Compound  Symmetry  Theory  Mixing enthalpy with respect to C2/m Li₂SnI₄ and C2/m Li₂PbI₄ [meV per atom]
Li₄SnPbI₈  P1̄, No. 2  DFT (PBEsol)  0.139